magnesium ruthenium silicide (MgRu2Si2) (I4/mmm) by DFT (r2SCAN) -> elastic stiffness C11 252 GPa, elastic stiffness C12 140 GPa, elastic stiffness C13 106 GPa, elastic stiffness C33 230 GPa, elastic stiffness C44 36.0 GPa, elastic stiffness C66 111 GPa
AgSeO3 (C2/m) by r²SCAN+rVV10 -> me* 2.00 mₑ
Mg-Rh-Sn compound Mg3Rh2Sn2 (R-3m) by DFT (r2SCAN) -> L* value 76, CIELAB a* 1, CIE 1976 b* coordinate 0.00, colour coordinate C* (CIELAB) 1
Zr-Rh compound Zr2Rh (Cmcm) by DFT (r2SCAN) -> saturation magnetic polarisation Js 0.030 T, spin polarisation P(EF) -10 %
gallium aluminum sulfide (GaAlS3) (P21/m) by r²SCAN+rVV10 -> enthalpy of formation -0.93 eV/atom
Zr-Mn-Fe compound Zr2MnFe (P4/mmm) by DFT (r2SCAN) -> saturation magnetic polarisation Js 0.56 T, spin polarisation P(EF) -29 %
CrSn(SO4)2 (C2/m) by r²SCAN+U -> bulk modulus divided by modulus of rigidity 3.04, vl 4.84 km/s, shear wave velocity 2.31 km/s, mean sound speed 2.60 km/s, Debye temperature (ΘD) 325 K, minimum lattice thermal conductivity 0.93 W/(m·K)
barium molybdenum oxide (Ba5Mo2O10) (Cc) by r²SCAN+U -> elastic stiffness C44 28.5 GPa, elastic stiffness C55 28.2 GPa, elastic stiffness C66 27.6 GPa, elastic stiffness C15 9.0 GPa, elastic stiffness C25 -0.1 GPa, elastic stiffness C35 7.6 GPa
CaCuPu2O8 (Cmmm) by r²SCAN+U -> maximum integrated spin magnetization within an atomic sphere 1.93 μ_B
Tl3Ce2ScS6 (C2/m) by r²SCAN+rVV10 shifted to the HSE06 gap -> static refractive index n(0) 2.44, ion-clamped dielectric constant 5.96, refractive index n (λ = 589 nm) 2.57, Δn(λ → ∞) 0.042, birefringence at 589 nm 0.047, E_onset (direct absorption, α = 1/μm) 2.49 eV
SrGa2Te2Se2 (Cccm) by r²SCAN+rVV10 -> mean energy of the filled tellurium 5p states measured from the valence band edge -1.84 eV, per-atom electron population of the occupied Se(4p) states 4.7, mean energy of the filled selenium 4p states measured from the valence band edge -2.16 eV
ordered BaAu3Sn0.5Si0.5 (R-3m) by DFT (r2SCAN) -> imaginary dielectric function ε2 (interband only) at 3 eV 7.4, imaginary dielectric function ε2 (interband only) at 5 eV 4.6
MgPt7Sb2P2 (I4/mmm) by DFT (r2SCAN) -> enthalpy of formation -0.61 eV/atom
lithium yttrium selenide (LiY4Se5) (I4/m) by DFT (r2SCAN) -> L* value 49, CIELAB a* 40, CIE 1976 b* coordinate 26, colour coordinate C* (CIELAB) 48
calcium gold silicide (CaAuSi) (P63/mmc) by DFT (r2SCAN) -> wavelength of the dip in reflectivity 550 nm, reflectivity at the bottom of the spectral dip 48 %
sodium lithium antimonide (Na2LiSb) (P63/mmc) by DFT (r2SCAN) -> r2SCAN band gap without spin-orbit coupling 1.32 eV